Within PET-OMat-S (machine-learned potential), Ba2HfMnO6 in Fm-3m (remark: not the ground state) is found to have a polycrystalline P-wave velocity of 6.218 km/s, a v_t (polycrystal) of 3.716 km/s and an elastic Debye temperature θ_D of 514.4 K. La4Zr4Bi3Pb in I4mm was studied in GGA-PBEsol, where its polycrystalline P-wave velocity equals 3.549 km/s, its v_t (polycrystal) equals 1.788 km/s and its elastic Debye temperature θ_D equals 195.5 K. zinc-blende Si0.5Ge0.5 (P = 4.5 GPa) was studied in PET-OMAD-S (machine-learned potential), where its polycrystalline P-wave velocity equals 6.189 km/s, its v_t (polycrystal) equals 3.357 km/s and its elastic Debye temperature θ_D equals 410.0 K. AgCu4Sn in F-43m was studied in MACE-MPA-0 (machine-learned potential), where its polycrystalline P-wave velocity equals 3.835 km/s, its v_t (polycrystal) equals 1.873 km/s and its elastic Debye temperature θ_D equals 254.9 K. Within GGA-PBEsol, SrCaS6 in P-4 is found to have a polycrystalline P-wave velocity of 5.173 km/s, a v_t (polycrystal) of 3.003 km/s and an elastic Debye temperature θ_D of 363.8 K. Hf2MoPd in Fm-3m was studied in PET-OMAD-S (machine-learned potential), where its polycrystalline P-wave velocity equals 4.301 km/s, its v_t (polycrystal) equals 2.197 km/s and its elastic Debye temperature θ_D equals 282.3 K. ordered Al0.6Ga0.4Sb0.4As0.6 in Cm was studied in GGA-PBEsol, where its polycrystalline P-wave velocity equals 4.928 km/s, its v_t (polycrystal) equals 2.803 km/s, its elastic Debye temperature θ_D equals 317.1 K and its hole effective mass (harmonic mean over directions) equals 0.153 m_0. Within r²SCAN, ordered ZnSe0.2S0.6Te0.2 in Cm is found to have a polycrystalline P-wave velocity of 4.809 km/s, a v_t (polycrystal) of 2.586 km/s and an elastic Debye temperature θ_D of 307.7 K. Within GGA-PBEsol, ordered Ba2ZnAs0.5P1.5 in Cm is found to have a polycrystalline P-wave velocity of 3.818 km/s, a v_t (polycrystal) of 2.071 km/s and an elastic Debye temperature θ_D of 226.5 K. Within GGA-PBEsol, Mn2RhGe in P4/mmm is found to have a polycrystalline P-wave velocity of 5.841 km/s, a v_t (polycrystal) of 3.057 km/s and an elastic Debye temperature θ_D of 435.9 K. Within GGA-PBEsol, ordered Sr0.75Ca0.25NiC in I-42m is found to have a polycrystalline P-wave velocity of 5.566 km/s, a v_t (polycrystal) of 2.909 km/s and an elastic Debye temperature θ_D of 377.6 K. Within PET-OMAD-S (machine-learned potential), zinc-blende AlN is found to have a polycrystalline P-wave velocity of 10.34 km/s, a v_t (polycrystal) of 5.939 km/s and an elastic Debye temperature θ_D of 896.8 K. In experiments on AlN (P63mc), the longitudinal speed of sound is 10.4 km/s. In experiments on AlN (hexagonal, P63mc), the Debye temperature is 903 K (from elastic constants, from single-crystal elastic constants). In experiments on AlN (wurtzite, P63mc), the transverse speed of sound is 6333 m/s. HfRuIrAl in F-43m was studied in GGA-PBEsol, where its polycrystalline P-wave velocity equals 5.392 km/s, its v_t (polycrystal) equals 3.010 km/s and its elastic Debye temperature θ_D equals 404.4 K. ordered Mg0.5Zn0.5S0.25Te0.75 in Pmm2 was studied in GGA-PBEsol, where its polycrystalline P-wave velocity equals 3.969 km/s, its v_t (polycrystal) equals 1.992 km/s and its elastic Debye temperature θ_D equals 219.5 K. Ga2Al2B2Sb5P in C2 was studied in MACE-MPA-0 (machine-learned potential), where its polycrystalline P-wave velocity equals 4.516 km/s, its v_t (polycrystal) equals 2.272 km/s and its elastic Debye temperature θ_D equals 263.2 K. Within MACE-MPA-0 (machine-learned potential), ScCdPt4 in F-43m is found to have a polycrystalline P-wave velocity of 3.942 km/s, a v_t (polycrystal) of 1.849 km/s and an elastic Debye temperature θ_D of 237.9 K.